Relaxed structures from a DFT study of interstitial H in amorphous In-Al-Zn oxide (In:Al:Zn = 3:1:2)

They can include metastable forms and reference structures, such as a clean host or a free molecule. Learned potentials proposed many of the starting structures, and made any amorphous part.

A periodic cell (Al11HIn33O88Zn22, charge +1), relaxed in HSE06:
155
Lattice="12.5392 0 0 0 12.5392 0 0 0 12.5392" pbc="T T T"
O 0.642 3.59 0.128
Zn 9.827 0.447 0.274
O 4.131 4.064 0.362
O 9.976 4.376 0.46
O 11.714 0.901 0.816
O 6.001 0.978 0.814
O 8.046 10.133 0.947
Zn 0.033 11.581 0.94
Zn 4.191 0.181 1.036
O 12.402 6.073 1.02
O 2.784 1.526 1.141
In 10.362 6.766 1.129
Zn 0.717 7.87 1.137
O 8.372 7.302 1.306
Zn 7.003 11.875 1.279
Zn 6.439 2.776 1.519
O 6.242 5.161 1.488
O 4.493 8.302 1.634
In 6.5 8.963 1.642
O 8.738 0.145 1.816
O 11.313 8.592 1.797
In 9.938 10.306 1.787
O 1.631 10.617 1.875
Al 9.781 3.846 2.094
In 0.435 4.355 2.132
In 4.31 4.819 2.316
O 8.376 2.849 2.417
Zn 2.831 8.992 2.353
O 11.314 3.201 2.634
O 6.043 10.803 2.644
O 11.536 11.556 2.666
O 9.701 5.476 2.838
In 7.571 6.012 2.807
In 11.668 1.194 2.925
O 2.344 4.08 2.865
Al 8.494 1.238 3.14
O 5.113 2.993 3.127
O 1.372 7.807 3.051
O 3.758 12.424 3.146
In 3.073 2.034 3.158
Zn 1.842 11.833 3.31
O 6.922 7.932 3.515
Zn 12.176 8.661 3.693
Al 4.757 11.095 3.732
O 1.019 1.001 3.755
O 3.991 6.233 3.767
O 9.273 10.384 3.765
O 0.104 5.285 4.134
O 3.837 9.572 4.077
O 9.919 0.964 4.155
O 7.125 1.08 4.225
Zn 5.037 7.782 4.169
Zn 10.862 6.02 4.267
In 2.027 6.131 4.397
O 7.353 4.847 4.472
Zn 10.634 11.498 4.456
O 10.628 7.873 4.713
In 8.591 8.724 4.697
In 6.45 3.03 4.845
O 0.304 9.804 5.144
Zn 7.328 11.919 5.18
O 3.163 2.014 5.287
O 5.269 11.495 5.404
In 2.323 9.59 5.551
O 2.192 11.743 5.612
O 11.79 2.286 5.7
In 0.651 0.74 5.927
Zn 8.64 4.879 5.892
O 7.506 10.05 5.91
In 12.444 4.188 6.043
O 1.997 4.532 5.996
O 8.392 7.104 6.048
O 2.144 7.541 5.965
O 10.571 5.299 6.143
O 11.41 12.112 6.11
In 3.844 0.275 6.197
O 5.031 3.984 6.185
O 5.45 7.76 6.155
In 9.889 1.413 6.296
Al 3.339 3.452 6.295
O 8.22 2.969 6.373
O 8.442 12.438 6.755
In 10.391 7.334 6.911
H 0.678 7.653 6.881
In 5.674 9.863 6.873
Al 6.933 7.256 6.995
In 11.923 10.247 6.958
Zn 3.677 7.28 7.069
O 10.064 9.426 7.144
O 3.662 9.553 7.282
O 5.23 1.07 7.428
O 12.437 7.903 7.444
O 6.913 5.656 7.703
Al 5.406 4.74 7.765
O 1.3 0.966 7.895
In 8.476 10.485 7.901
Zn 6.9 0.288 7.956
O 3.349 2.854 7.974
O 12.334 3.855 8.148
O 4.071 5.798 8.184
O 7.061 8.491 8.226
Zn 7.792 2.941 8.292
O 10.242 1.833 8.357
O 6.395 11.032 8.481
Al 4.761 2.108 8.778
O 0.261 10.523 8.813
In 1.482 2.84 8.926
Al 10.811 3.401 8.929
O 5.899 3.457 8.86
O 9.79 6.904 8.851
Al 3.36 9.6 9.025
O 9.152 4.063 9.248
Zn 8.227 5.816 9.168
O 2.496 8.096 9.199
O 7.814 1.27 9.328
O 3.063 11.269 9.448
In 0.495 8.201 9.487
O 9.423 11.468 9.543
In 1.256 12.264 9.63
Al 9.613 0.759 9.706
In 2.851 5.97 9.915
Zn 6.567 8.752 10.073
O 4.913 1.148 10.25
O 4.691 9.36 10.16
O 11.415 0.474 10.262
O 2.503 3.99 10.337
O 0.794 6.307 10.302
Al 10.027 7.77 10.345
O 11.366 8.86 10.389
In 11.308 10.914 10.542
In 4.927 11.524 10.543
O 11.304 3.52 10.627
O 1.495 1.566 10.687
O 8.575 8.684 10.741
O 7.567 5.639 11.004
O 4.399 6.383 11.19
In 6.833 1.26 11.297
O 9.203 1.563 11.366
In 8.899 3.799 11.393
O 6.862 11.7 11.412
In 12.181 1.895 11.641
In 12.152 5.219 11.579
O 10.449 6.581 11.566
Zn 8.401 10.499 11.551
O 0.654 11.287 11.598
In 5.742 4.959 11.913
O 6.963 3.209 12.041
Zn 7.825 7.267 12.02
In 2.618 2.904 12.133
In 4.175 8.236 12.091
O 6.26 8.409 12.067
Zn 2.229 10.51 12.439
O 10.251 11.086 12.354
O 3.992 11.219 12.387
O 2.108 8.53 12.468

A periodic cell (Al11HIn33O88Zn22, charge +1), relaxed in r2SCAN:
155
Lattice="12.5392 0 0 0 12.5392 0 0 0 12.5392" pbc="T T T"
O 0.694 3.549 0.114
Zn 9.796 0.475 0.292
O 4.178 4.019 0.332
O 9.94 4.416 0.53
Zn 12.407 11.66 0.759
O 11.671 0.988 0.857
H 5.014 1.245 0.889
O 5.992 1.194 0.864
O 8.103 10.18 0.886
O 12.421 6.006 0.985
O 3.011 1.368 1.076
In 10.35 6.669 1.081
Zn 0.737 7.766 1.123
Zn 6.908 11.904 1.219
O 8.373 7.323 1.283
Zn 3.256 11.99 1.303
Zn 6.568 2.999 1.548
O 6.282 5.086 1.515
O 8.59 0.246 1.734
O 4.563 8.307 1.655
O 11.358 8.502 1.737
In 6.574 9.002 1.66
In 9.998 10.174 1.723
O 1.726 10.664 1.747
In 0.48 4.311 2.12
Al 9.776 3.873 2.163
In 4.285 4.705 2.318
Zn 2.882 8.965 2.361
O 8.367 2.897 2.511
O 6.031 10.854 2.613
O 11.602 11.531 2.642
O 11.315 3.237 2.682
In 7.561 6.058 2.84
O 2.358 3.863 2.853
O 9.686 5.506 2.888
In 11.681 1.243 2.995
O 1.421 7.775 3.003
Al 8.435 1.24 3.136
In 3.103 1.82 3.192
O 5.109 2.931 3.18
O 3.649 12.302 3.231
Zn 0.987 11.35 3.412
O 6.955 7.978 3.534
Zn 12.23 8.554 3.641
O 4.023 6.178 3.709
O 9.275 10.376 3.66
O 1.014 0.78 3.766
Al 4.76 11.082 3.765
O 9.883 0.936 4.115
O 0.155 5.293 4.096
Zn 5.034 7.762 4.137
O 3.888 9.535 4.079
O 7.099 1.076 4.254
Zn 10.912 6.033 4.258
In 2.077 6.118 4.418
Zn 10.524 11.52 4.442
O 7.318 4.896 4.516
O 10.704 7.898 4.66
In 8.664 8.764 4.738
O 0.451 9.979 4.794
In 6.448 3.045 4.87
Zn 7.289 11.958 5.21
O 3.073 1.899 5.38
O 5.246 11.496 5.449
O 11.801 2.288 5.599
In 2.391 9.578 5.591
In 0.714 0.765 5.935
Zn 8.677 4.91 5.873
O 2.378 7.549 5.859
O 7.505 10.108 5.851
In 12.463 4.195 6.022
O 2.022 4.505 6
O 8.474 7.099 6.033
O 11.438 12.11 6.025
O 10.606 5.311 6.12
O 5.53 7.735 6.101
O 2.12 11.631 6.115
O 5.014 3.957 6.221
In 9.914 1.439 6.278
Al 3.331 3.387 6.317
In 3.812 0.189 6.371
O 8.245 2.989 6.359
In 11.998 10.225 6.809
O 8.473 12.474 6.76
In 10.495 7.385 6.891
O 10.021 9.52 6.89
In 5.731 9.831 6.884
Al 6.991 7.222 6.951
Zn 3.788 7.271 7.058
O 12.409 8.164 7.268
O 3.743 9.476 7.324
O 5.236 1.069 7.515
O 6.949 5.625 7.669
Al 5.414 4.746 7.788
O 1.207 1.134 7.918
In 8.531 10.515 7.868
Zn 6.922 0.296 7.955
O 3.363 2.88 8.031
O 12.316 3.92 8.13
O 4.126 5.847 8.245
O 7.113 8.462 8.191
Zn 7.797 2.98 8.271
O 10.251 1.863 8.352
O 6.499 11.023 8.491
Al 4.762 2.133 8.842
O 9.824 6.967 8.824
O 0.183 10.639 8.751
Al 10.806 3.448 8.905
O 5.918 3.473 8.906
In 1.48 2.967 8.963
Al 3.396 9.655 9.037
Zn 8.253 5.89 9.132
O 9.154 4.118 9.206
In 0.457 8.187 9.237
O 7.825 1.302 9.316
O 2.491 8.209 9.355
O 3.088 11.351 9.408
In 1.235 12.328 9.535
O 9.362 11.486 9.631
Al 9.623 0.801 9.717
In 2.875 6.08 9.969
Zn 6.622 8.824 10.019
O 0.765 6.29 10.11
O 4.768 9.451 10.124
O 11.4 0.501 10.264
Al 10.09 7.783 10.345
O 4.884 1.208 10.354
O 2.502 4.078 10.403
O 11.456 8.845 10.425
In 11.306 10.905 10.457
O 11.277 3.559 10.626
O 1.509 1.592 10.685
O 8.65 8.744 10.725
In 4.859 11.581 10.666
O 7.59 5.724 10.97
O 4.447 6.485 11.233
In 6.878 1.366 11.266
O 9.205 1.6 11.369
In 8.965 3.915 11.365
In 12.267 5.233 11.515
O 10.468 6.518 11.51
Zn 8.382 10.566 11.499
O 0.647 11.351 11.516
In 12.171 1.92 11.634
O 6.804 11.807 11.571
In 5.759 5.016 11.894
O 7.035 3.296 12.016
Zn 7.833 7.35 11.986
O 6.327 8.55 12.038
In 2.683 2.813 12.116
In 4.239 8.394 12.101
Zn 1.958 10.209 12.215
O 3.838 10.864 12.368
O 10.418 11.141 12.405
O 2.114 8.334 12.458

A periodic cell (Al11HIn33O88Zn22, charge +1), relaxed in HSE06:
155
Lattice="12.5392 0 0 0 12.5392 0 0 0 12.5392" pbc="T T T"
O 0.703 3.597 0.111
Zn 9.801 0.472 0.285
O 4.098 4.154 0.3
O 2.282 8.376 0.322
O 9.884 4.444 0.517
Zn 12.431 11.809 0.626
O 11.659 1.082 0.857
O 5.975 1.229 0.869
H 4.998 1.288 0.904
O 12.373 6 1.007
O 8.2 10.23 0.967
O 3.094 1.453 1.07
In 10.305 6.695 1.068
O 8.302 7.301 1.217
Zn 0.673 7.758 1.191
Zn 6.896 11.959 1.272
Zn 3.157 12.056 1.285
Zn 6.579 3.007 1.542
O 6.262 5.05 1.534
O 4.864 8.123 1.55
O 1.438 11.083 1.552
O 8.578 0.311 1.736
In 6.738 8.998 1.723
O 11.347 8.491 1.774
In 10.108 10.248 1.759
Al 9.773 3.891 2.144
In 0.475 4.321 2.13
In 4.251 4.689 2.308
Zn 3.139 8.254 2.373
O 8.36 2.937 2.521
O 6.037 10.828 2.595
O 11.304 3.257 2.675
In 7.56 6.03 2.816
O 11.507 11.639 2.759
O 2.341 3.859 2.869
O 9.675 5.527 2.866
In 11.662 1.264 3.012
Al 8.427 1.285 3.148
O 1.4 7.663 3.06
In 3.095 1.804 3.206
O 5.072 2.955 3.192
O 3.623 12.261 3.207
Zn 0.898 11.369 3.378
O 3.901 6.311 3.531
O 7.045 7.938 3.576
Zn 12.236 8.505 3.69
O 9.299 10.311 3.67
Al 4.723 11.013 3.701
O 0.994 0.819 3.811
O 3.895 9.434 3.966
O 9.851 0.997 4.148
O 0.148 5.232 4.146
O 7.066 1.102 4.232
Zn 5.141 7.692 4.169
Zn 10.897 5.962 4.277
O 7.288 4.902 4.509
In 2.054 6.06 4.495
Zn 10.441 11.566 4.471
O 10.73 7.823 4.697
In 8.731 8.739 4.8
O 0.493 9.953 4.764
In 6.427 3.057 4.856
Zn 7.219 11.963 5.182
O 3.147 1.854 5.369
O 5.218 11.409 5.4
In 2.447 9.551 5.51
O 11.78 2.257 5.651
O 7.536 10.111 5.838
Zn 8.645 4.891 5.891
O 2.402 7.536 5.874
In 0.665 0.7 5.959
O 2.019 4.443 6.011
In 12.449 4.145 6.053
O 10.596 5.257 6.142
O 8.485 7.055 6.058
O 5.521 7.649 6.074
O 2.122 11.583 6.1
O 11.411 12.062 6.058
O 4.992 3.943 6.213
In 3.816 0.121 6.335
In 9.874 1.482 6.291
Al 3.333 3.328 6.319
O 8.22 2.983 6.357
O 8.425 12.518 6.715
O 10.04 9.469 6.823
In 12.027 10.168 6.762
Al 6.968 7.111 6.916
In 10.51 7.323 6.913
In 5.809 9.75 6.882
Zn 3.792 7.286 7.109
O 12.406 8.115 7.278
O 3.804 9.476 7.298
O 5.201 0.933 7.567
O 6.955 5.521 7.64
Al 5.388 4.701 7.795
In 8.678 10.631 7.763
O 1.18 1.131 7.915
Zn 6.907 0.216 8.032
O 3.364 2.833 8.027
O 12.325 3.928 8.162
O 6.989 8.295 8.169
Zn 7.793 2.975 8.279
O 4.135 5.835 8.273
O 10.24 1.901 8.361
O 6.672 10.88 8.487
O 0.177 10.622 8.683
Al 4.751 2.073 8.833
O 9.832 6.946 8.837
O 5.897 3.412 8.877
Al 10.8 3.477 8.928
In 1.491 2.955 8.964
Al 3.399 9.724 8.996
Zn 8.223 5.911 9.135
O 9.136 4.126 9.234
In 0.489 8.24 9.222
O 7.818 1.288 9.319
O 3.106 11.426 9.336
O 2.515 8.273 9.361
O 9.468 11.545 9.503
In 1.215 12.316 9.513
Al 9.643 0.823 9.719
Zn 6.599 8.996 9.866
In 2.918 6.111 10.015
O 4.737 9.562 10.123
O 0.835 6.396 10.226
O 11.404 0.541 10.306
Al 10.124 7.798 10.331
O 4.876 1.216 10.38
O 2.507 4.104 10.372
O 11.483 8.859 10.401
In 11.284 10.912 10.449
O 11.277 3.615 10.642
O 1.505 1.617 10.69
O 8.707 8.775 10.674
In 4.743 11.65 10.752
O 7.552 5.748 10.974
O 4.496 6.6 11.242
In 6.88 1.374 11.264
O 0.703 11.272 11.349
O 9.178 1.611 11.37
In 8.923 3.921 11.366
In 12.27 5.279 11.521
O 10.486 6.558 11.522
In 12.171 1.981 11.627
Zn 8.062 10.377 11.593
O 6.734 11.834 11.595
In 5.744 5.069 11.93
Zn 7.793 7.419 11.891
O 6.449 8.821 11.928
O 6.992 3.316 11.984
In 2.671 2.865 12.104
In 4.36 8.53 12.089
Zn 1.897 10.172 12.329
O 3.805 10.841 12.416
O 10.585 11.192 12.47

A periodic cell (Al11HIn33O88Zn22, charge -1), relaxed in r2SCAN:
155
Lattice="12.5392 0 0 0 12.5392 0 0 0 12.5392" pbc="T T T"
O 0.743 3.544 0.126
Zn 9.832 0.522 0.248
O 10.297 4.065 0.229
O 4.365 3.763 0.437
O 5.851 0.65 0.691
O 11.727 0.934 0.884
Zn 0.056 11.685 0.88
O 12.38 6.081 1.026
O 7.933 10.309 1.029
In 10.483 7.076 1.122
Zn 3.892 12.226 1.071
O 3.05 1.461 1.152
Zn 1.51 7.127 1.23
O 8.402 7.43 1.276
Zn 5.148 2.218 1.413
O 6.154 5.596 1.374
Zn 6.942 11.939 1.623
O 4.565 8.539 1.693
In 6.616 8.925 1.739
O 8.761 0.211 1.809
In 9.851 10.53 1.847
O 1.642 10.715 1.77
Al 9.978 3.884 1.937
O 11.13 8.861 1.899
In 0.639 4.322 2.126
O 2.375 5.499 2.076
In 4.39 4.958 2.301
O 8.596 2.984 2.38
Zn 2.885 9.209 2.404
O 9.815 5.547 2.602
O 11.447 3.285 2.667
In 7.663 5.994 2.726
O 11.534 11.624 2.744
In 11.732 1.309 3.08
Al 8.524 1.412 3.068
H 1.744 3.052 3.088
O 1.463 7.963 3.056
O 6.284 10.866 3.15
O 3.826 12.269 3.065
O 4.806 2.994 3.212
In 2.909 1.598 3.349
Zn 12.186 8.585 3.542
Zn 0.871 11.214 3.474
O 7.048 7.903 3.572
O 9.122 10.569 3.845
O 1 0.594 3.867
O 4.253 6.153 3.984
Al 4.752 11.109 3.958
O 9.898 1.014 4.139
O 7.108 1.143 4.08
O 0.21 5.349 4.075
Zn 10.912 5.958 4.152
Zn 5.154 7.799 4.237
O 3.886 9.542 4.178
In 2.17 6.213 4.272
O 7.377 4.832 4.392
O 10.677 7.821 4.601
Zn 10.524 11.587 4.561
In 6.41 3.032 4.756
In 8.717 8.746 4.768
Zn 7.428 11.734 4.815
O 0.341 9.913 4.867
O 3.033 1.73 5.515
O 11.862 2.253 5.527
In 2.308 9.488 5.621
O 5.065 11.543 5.643
O 2.131 4.421 5.781
Zn 8.671 4.901 5.827
In 0.026 4.177 5.885
O 2.302 7.467 5.898
O 7.433 9.997 5.865
In 0.696 0.717 6.026
O 10.633 5.259 6.032
O 8.487 7.032 6.066
In 9.859 1.459 6.245
O 5.063 3.885 6.216
O 5.558 7.737 6.201
O 2.009 11.509 6.195
O 11.415 12.116 6.156
Al 3.372 3.302 6.292
O 8.243 3.013 6.362
O 8.402 12.435 6.538
In 3.624 0.071 6.797
O 9.999 9.463 6.788
In 10.519 7.314 6.861
In 5.65 9.856 6.88
In 11.971 10.201 6.897
Zn 3.783 7.199 7.017
Al 7.038 7.258 7.026
O 3.684 9.347 7.336
O 12.38 8.128 7.354
O 5.185 1.081 7.603
O 6.94 5.646 7.719
Zn 6.915 0.3 7.777
Al 5.415 4.733 7.78
In 8.489 10.505 7.774
O 1.391 1.046 7.971
O 3.37 2.934 8.044
O 12.41 3.868 7.97
O 7.227 8.5 8.244
O 10.342 1.823 8.276
Zn 7.799 2.961 8.276
O 4.116 5.822 8.262
O 6.415 11.054 8.431
Al 10.911 3.41 8.811
O 9.867 6.924 8.844
O 0.201 10.59 8.817
Al 4.759 2.177 8.904
O 5.939 3.49 8.918
In 1.486 2.947 9.008
Al 3.369 9.566 9.039
Zn 8.309 5.813 9.133
O 7.865 1.245 9.209
O 9.255 4.055 9.207
O 3.136 11.329 9.236
In 0.417 8.078 9.327
O 2.446 8.156 9.438
O 9.526 11.481 9.352
Al 9.669 0.748 9.61
In 1.239 12.265 9.629
In 2.87 6.048 10.02
Zn 6.676 8.87 10.045
O 4.766 9.357 10.09
O 0.739 6.197 10.238
O 11.457 0.474 10.266
O 4.853 1.203 10.378
O 11.606 3.481 10.421
O 2.65 4.012 10.401
Al 10.058 7.771 10.366
O 11.43 8.816 10.472
In 11.279 10.879 10.498
In 4.924 11.539 10.488
O 1.544 1.548 10.727
O 8.643 8.729 10.771
O 7.633 5.636 10.972
O 6.898 11.655 11.17
In 6.886 1.193 11.269
O 9.236 1.534 11.275
In 8.887 3.762 11.338
O 4.424 6.359 11.342
In 12.085 5.175 11.631
O 10.371 6.561 11.61
Zn 8.342 10.485 11.642
O 0.644 11.263 11.57
In 12.186 1.912 11.663
O 6.984 3.157 11.879
In 5.807 4.899 11.898
Zn 7.834 7.248 12
In 2.692 2.81 12.113
In 4.319 8.348 12.103
O 6.372 8.517 12.065
O 3.855 10.911 12.237
O 10.187 11.144 12.324
Zn 2.013 10.184 12.351
O 2.255 8.287 12.458

A periodic cell (Al11HIn33O88Zn22, charge -1), relaxed in HSE06:
155
Lattice="12.5392 0 0 0 12.5392 0 0 0 12.5392" pbc="T T T"
O 0.736 3.549 0.126
Zn 9.847 0.506 0.248
O 10.241 4.12 0.249
O 4.342 3.785 0.42
O 5.853 0.665 0.68
O 11.738 0.933 0.872
Zn 0.036 11.66 0.865
O 12.366 6.07 1.026
O 7.959 10.294 1.012
O 3.051 1.486 1.136
In 10.476 7.061 1.135
Zn 3.924 12.267 1.088
Zn 1.491 7.121 1.225
O 8.407 7.406 1.284
Zn 5.168 2.256 1.378
O 6.145 5.563 1.398
Zn 6.972 11.945 1.582
O 4.573 8.501 1.713
In 6.613 8.944 1.737
O 8.77 0.218 1.819
In 9.856 10.505 1.849
O 1.626 10.713 1.784
O 11.117 8.838 1.918
Al 9.974 3.895 1.955
In 0.625 4.332 2.126
O 2.359 5.492 2.075
In 4.367 4.963 2.304
O 8.604 2.98 2.397
Zn 2.872 9.193 2.392
O 11.451 3.272 2.649
O 9.816 5.549 2.635
In 7.659 5.996 2.725
O 11.531 11.622 2.74
In 11.725 1.296 3.046
Al 8.535 1.41 3.081
H 1.745 3.068 3.08
O 1.447 7.95 3.052
O 6.258 10.836 3.051
O 3.827 12.299 3.086
O 4.822 3.014 3.182
In 2.895 1.626 3.308
Zn 0.873 11.243 3.485
O 7.049 7.902 3.559
Zn 12.188 8.606 3.566
O 9.124 10.543 3.832
O 0.979 0.629 3.884
Al 4.762 11.088 3.894
O 4.213 6.149 3.982
O 9.916 1.027 4.145
O 7.117 1.158 4.092
O 0.215 5.33 4.095
Zn 10.927 5.975 4.175
Zn 5.15 7.78 4.221
O 3.872 9.558 4.164
In 2.144 6.237 4.282
O 7.385 4.829 4.382
O 10.678 7.835 4.628
Zn 10.494 11.604 4.551
In 6.402 3.051 4.723
In 8.712 8.736 4.764
O 0.385 9.928 4.899
Zn 7.385 11.757 4.86
O 3.094 1.802 5.44
O 11.851 2.257 5.597
In 2.345 9.527 5.641
O 5.181 11.522 5.56
O 2.106 4.443 5.829
Zn 8.676 4.89 5.825
In 0.013 4.175 5.925
O 2.318 7.509 5.891
O 7.454 9.989 5.86
In 0.665 0.692 6.048
O 10.638 5.27 6.045
O 8.481 7.029 6.064
O 2.103 11.577 6.146
O 11.419 12.081 6.145
O 5.068 3.901 6.2
O 5.554 7.73 6.192
In 9.865 1.473 6.259
Al 3.374 3.341 6.283
O 8.265 3.01 6.364
O 8.428 12.437 6.542
In 3.747 0.139 6.559
O 9.995 9.45 6.819
In 10.499 7.309 6.88
In 5.685 9.832 6.886
In 11.953 10.172 6.902
Zn 3.782 7.197 7.019
Al 7.031 7.242 7.022
O 12.357 8.11 7.376
O 3.714 9.394 7.352
O 5.219 1.068 7.55
O 6.939 5.636 7.724
Zn 6.94 0.285 7.805
Al 5.419 4.722 7.773
In 8.511 10.519 7.767
O 1.306 1.06 7.981
O 3.369 2.891 8.013
O 12.396 3.878 8.018
O 4.111 5.799 8.249
O 7.195 8.474 8.24
O 10.327 1.825 8.298
Zn 7.81 2.962 8.276
O 6.471 11.027 8.401
Al 10.9 3.401 8.848
O 0.184 10.634 8.786
Al 4.765 2.141 8.858
O 5.932 3.463 8.887
O 9.849 6.92 8.855
In 1.492 2.927 8.986
Al 3.374 9.547 9.062
O 7.865 1.249 9.216
O 9.242 4.047 9.238
Zn 8.296 5.807 9.16
In 0.42 8.037 9.328
O 2.449 8.117 9.385
O 3.092 11.264 9.376
O 9.518 11.482 9.37
Al 9.66 0.751 9.634
In 1.254 12.263 9.614
In 2.877 6.025 10.009
Zn 6.667 8.868 10.043
O 4.763 9.342 10.121
O 11.423 0.485 10.302
O 4.865 1.163 10.324
O 0.754 6.198 10.278
O 2.635 3.999 10.372
Al 10.056 7.788 10.359
O 11.427 8.832 10.412
O 11.553 3.482 10.472
In 11.292 10.892 10.483
In 4.885 11.52 10.557
O 1.542 1.55 10.72
O 8.633 8.731 10.764
O 7.628 5.632 11
In 6.87 1.187 11.241
O 6.875 11.648 11.166
O 9.193 1.522 11.299
O 4.417 6.343 11.336
In 8.867 3.737 11.358
In 12.064 5.18 11.636
O 10.395 6.606 11.617
Zn 8.357 10.499 11.627
O 0.643 11.258 11.557
In 12.206 1.906 11.659
O 6.953 3.15 11.854
In 5.81 4.908 11.919
Zn 7.848 7.26 12.006
In 2.673 2.837 12.106
In 4.325 8.306 12.133
O 6.364 8.501 12.086
O 3.874 10.91 12.304
O 10.216 11.129 12.332
Zn 2.033 10.211 12.359
O 2.273 8.305 12.484

A periodic cell (Al11HIn33O88Zn22, charge -1), relaxed in r2SCAN:
155
Lattice="12.5392 0 0 0 12.5392 0 0 0 12.5392" pbc="T T T"
O 0.691 3.567 0.129
Zn 9.796 0.5 0.241
O 10.191 4.144 0.315
O 4.386 3.714 0.379
O 5.907 0.83 0.763
O 11.668 0.91 0.835
Zn 4.06 0.03 0.999
O 7.901 10.283 1.043
Zn 0.044 11.583 1.004
O 2.736 1.452 1.147
H 2.725 5.975 1.142
O 12.38 6.098 1.078
Zn 1.519 7.174 1.093
In 10.425 7.065 1.209
O 8.338 7.421 1.337
Zn 5.988 2.677 1.354
O 6.101 5.493 1.385
Zn 6.918 11.948 1.554
O 4.502 8.505 1.667
O 8.746 0.19 1.828
In 6.53 8.956 1.765
In 9.791 10.56 1.901
O 1.664 10.659 1.89
Al 9.851 3.875 1.999
O 11.073 8.864 1.952
In 0.489 4.346 2.138
In 4.176 4.986 2.165
O 8.427 2.942 2.336
Zn 2.835 9.105 2.437
O 11.348 3.258 2.675
O 9.733 5.532 2.677
O 11.541 11.623 2.696
In 7.55 6.013 2.765
O 2.361 4.015 2.931
In 11.643 1.237 2.98
O 1.416 7.805 3.025
Al 8.498 1.377 3.106
O 5.076 3.079 3.082
O 6.236 10.871 3.071
O 3.788 12.397 3.081
In 3.111 2.01 3.186
Zn 1.86 11.846 3.362
O 6.937 7.921 3.612
Zn 12.187 8.597 3.559
O 1.034 1.029 3.752
O 4.059 6.231 3.823
Al 4.743 11.166 3.914
O 9.221 10.589 3.964
O 7.108 1.094 4.14
O 9.89 1.09 4.135
O 0.117 5.317 4.125
Zn 10.828 5.966 4.218
O 3.838 9.607 4.159
Zn 5.044 7.791 4.29
O 7.378 4.845 4.428
In 2.073 6.122 4.408
Zn 11 11.182 4.523
O 10.613 7.819 4.643
In 6.425 3.035 4.797
In 8.658 8.75 4.791
Zn 7.538 11.733 4.848
O 0.119 9.86 5.027
O 3.208 1.989 5.328
In 2.179 9.559 5.547
O 2.099 11.703 5.532
O 5.062 11.618 5.59
O 11.794 2.275 5.68
In 0.612 0.721 5.917
Zn 8.62 4.903 5.884
O 2.255 7.548 5.881
O 7.353 9.998 5.883
In 12.47 4.187 5.987
O 2.026 4.532 5.992
O 10.571 5.261 6.117
O 8.403 7.056 6.107
In 9.848 1.352 6.233
O 5.062 4.025 6.213
O 11.404 12.088 6.189
Al 3.377 3.46 6.285
O 5.44 7.791 6.268
O 8.177 2.994 6.362
In 3.597 0.288 6.527
O 8.371 12.396 6.622
In 5.526 9.944 6.846
In 10.432 7.308 6.923
O 9.898 9.433 6.882
In 11.848 10.134 7.039
Zn 3.631 7.292 7.128
Al 6.956 7.326 7.063
O 3.527 9.533 7.308
O 5.16 1.129 7.537
O 12.291 8.065 7.471
Zn 6.851 0.305 7.761
O 1.583 0.906 7.797
Al 5.392 4.787 7.81
O 6.882 5.727 7.789
In 8.382 10.475 7.851
O 3.375 2.95 7.998
O 12.372 3.807 8.088
O 10.258 1.796 8.289
Zn 7.763 2.931 8.265
O 4.047 5.826 8.251
O 7.181 8.555 8.29
O 6.272 11.09 8.457
Al 4.75 2.183 8.874
In 1.521 2.889 8.936
Al 10.833 3.362 8.865
O 5.91 3.519 8.937
O 9.826 6.901 8.916
O 0.199 10.581 8.865
Al 3.286 9.55 9.053
O 7.794 1.227 9.225
O 9.172 4.035 9.208
Zn 8.266 5.807 9.167
O 2.43 8.046 9.265
In 0.392 8.04 9.418
O 3.027 11.251 9.431
O 9.475 11.446 9.406
Al 9.609 0.715 9.616
In 1.215 12.262 9.629
In 2.825 5.991 10.009
Zn 6.602 8.791 10.099
O 4.691 9.311 10.1
O 11.428 0.467 10.24
O 4.848 1.198 10.336
O 2.638 3.961 10.376
O 0.719 6.186 10.35
Al 10.022 7.776 10.418
In 4.923 11.512 10.444
O 11.379 3.465 10.535
O 11.389 8.83 10.497
O 1.494 1.565 10.639
In 11.276 10.89 10.579
O 8.59 8.7 10.816
O 7.619 5.602 11.014
O 6.862 11.654 11.24
In 6.848 1.195 11.252
O 9.172 1.514 11.278
O 4.408 6.365 11.267
In 8.889 3.735 11.359
Zn 8.316 10.47 11.648
In 12.183 1.885 11.657
In 12.005 5.161 11.681
O 10.353 6.595 11.685
O 0.619 11.315 11.665
In 5.769 4.925 11.861
In 2.672 2.822 12.129
O 6.975 3.142 12.058
Zn 7.81 7.227 12.055
In 4.253 8.304 12.101
O 6.312 8.464 12.081
O 3.959 11.107 12.306
O 10.128 11.122 12.347
O 2.187 8.466 12.355
Zn 2.16 10.416 12.419
